[DFT (LDA)] MnP-type NiSi (001) surface [No. 62], 5.5 Å thick layer: density of states within about 0.2 eV of the Fermi level = 0.573 states/eV per atom